Calculated properties

Formula & Space group & System & Functional & Remark & Result & lab value \\
\hline
CrNiSi & Pnma & spins 90° spiral & DFT-LDA & - & highest spin moment of any atom 0.837 μB & - \\
orthorhombic In2PtCe & Cmcm, orthorhombic & - & optPBE-vdW & - & net magnetization 0.16 μ_B/atom & - \\
orthorhombic Ni2Au4VTa & C222, orthorhombic & - & PET-OMat-S (machine-learned potential) & - & formation energy from the elements -0.02 eV/atom & - \\
cubic SnIrFeMg & F-43m, cubic & - & optB88-vdW & - & average volume per atom 16.1 Å³/atom & - \\
tetragonal SmTeF & P4/nmm, tetragonal & - & SevenNet-l3i5 (machine-learned potential) & without LO-TO splitting & highest-frequency Γ mode without LO–TO splitting 242 1/cm & - \\
tetragonal titanium monoboride (TiB) & I41/amd, tetragonal & - & PET-OMat-S (machine-learned potential) & - & elastic stiffness coefficient c44 172.5 GPa; ν_VRH 0.169; polycrystalline longitudinal elastic wave velocity vl 9.521 km s⁻¹; shear sound speed (polycrystalline) 6.008 km s⁻¹; θD from the mean sound velocity 895.4 K & TiB (Pnma): Debye temperature 662 K (calorimetric, traces of TiB2, low-temperature specific heat) \\
montroydite (mercuric oxide) & Pnma, orthorhombic & - & r2SCAN+D4 & - & E_onset (α = 10 μm⁻¹) 2.852 eV; reflectance at 589 nm 21.71 %; refractive index at a wavelength of 589 nm 2.723; absorption index k at 589 nm 0.229; refractive index at a wavelength of 193 nm 1.805; absorption index k at 193 nm 1.069 & refractive index 2.5 (montroydite, orthorhombic, at 589 nm, single value) \\
trigonal ordered Mg0.5Zn1.5RhSi & P3m1, trigonal & - & OFR2 & - & calculated energy band gap 0.00 eV & - \\
C6H11NO5 & P1 & at 1 GPa & r2SCAN+D3(BJ) & - & calculated lowest direct band-gap energy E_dir 5.395 eV & - \\
orthorhombic AgTeS2 & Pmn21, orthorhombic & at 1 GPa & DFT (PBEsol) & - & average DOS within approximately ±0.2 eV of the Fermi level 0.247 states/eV per atom & - \\
Nb4Al3 & I4/mmm & - & PET-OMAD-S (machine-learned potential) & - & G_VRH 40.76 GPa; Young's modulus E in the Hill approximation 110.6 GPa; elastic stiffness coefficient c11 162.0 GPa; elastic stiffness coefficient c12 135.2 GPa; elastic stiffness coefficient c13 86.13 GPa; elastic stiffness coefficient c33 222.9 GPa & - \\
Ta4CoNi & Cmme & - & MS-B86bl & - & average DOS within approximately ±0.4 eV of the Fermi level 0.898 states/eV per atom & - \\